Computed values

When a regular Si atom (as a self-trapping site) near the interface of SiO2 on Si3N4 (5.4 Å into the amorphous Si3N4 from interface 1, at a site bonded to 4 N) is calculated with DFT-r2SCAN (remark: one site in one model; the glass itself may hold the carrier; the carrier is trapped on other atoms nearby; the same calculation in HSE06 missed its lab check), the Fermi level above the amorphous Si₃N₄ VBM at which charge states 0 and -1 have equal formation energy is 2.56 eV.
When an N dangling bond (backed by two Si) near the interface of Si3N4 on GaN(1-100) (3.4 Å into the amorphous Si3N4 from interface 2) is calculated with DFT-HSE06 (remark: one site in one model; this method missed its lab check), the Fermi level above the amorphous Si₃N₄ VBM at which charge states 0 and -1 have equal formation energy is 1.34 eV and the trap depth below the conduction band of amorphous Si₃N₄, 0/-1 transition is 3.11 eV.